Calculated properties

Rh1 Si1 (P2₁/c) (r2SCAN structure, axes a < b < c) was studied in PBEsol + Boltzmann transport with a constant relaxation time (remark: the same calculation in r2SCAN missed its lab check on Hall coefficients for a constant mean free path), where its ordinary weak-field Hall coefficient at 295 K (negative if electron-like) (averaged over directions) equals 15.2 ×10⁻¹⁰ m³/C. Within r2SCAN + Boltzmann transport with a constant mean free path, In1 La1 Pt4 (F4̄3m) (r2SCAN structure) (remark: this method missed its lab check; the mean Hall coefficient's sign depends on the scattering that is assumed; the bands' parts of the mean Hall coefficient nearly cancel, so unequal scattering could change even its sign) is found to have an ordinary weak-field Hall coefficient at 295 K (negative if electron-like) of -0.762 ×10⁻¹⁰ m³/C. Within LAK + Boltzmann transport with a constant relaxation time, Ge1 Lu1 Pt1 (Pnma) (r2SCAN structure, axes b < a < c) (remark: the same calculation in r2SCAN missed its lab check on Hall coefficients for a constant mean free path; so anisotropic that a polycrystal's value can lie far from the mean) is found to have an ordinary weak-field Hall coefficient at 295 K (negative if electron-like) (field along a) of 7.36 ×10⁻¹⁰ m³/C, an ordinary weak-field Hall coefficient at 295 K (negative if electron-like) (field along b) of 1.76 ×10⁻¹⁰ m³/C, an ordinary weak-field Hall coefficient at 295 K (negative if electron-like) (field along c) of 3.51 ×10⁻¹⁰ m³/C and an ordinary weak-field Hall coefficient at 295 K (negative if electron-like) (averaged over directions) of 4.21 ×10⁻¹⁰ m³/C. Within LAK + Boltzmann transport with a constant mean free path, Ba1 Cd1 Ge1 (P6₃/mmc) (r2SCAN structure) (remark: the same calculation in r2SCAN missed its lab check; its Fermi surface is small, so slight doping could change this greatly; the mean Hall coefficient's sign depends on the scattering that is assumed; so anisotropic that a polycrystal's value can lie far from the mean) is found to have an ordinary weak-field Hall coefficient at 295 K (negative if electron-like) (field along a) of -112 ×10⁻¹⁰ m³/C, an ordinary weak-field Hall coefficient at 295 K (negative if electron-like) (field along c) of 85.1 ×10⁻¹⁰ m³/C and an ordinary weak-field Hall coefficient at 295 K (negative if electron-like) (averaged over directions) of -46.1 ×10⁻¹⁰ m³/C.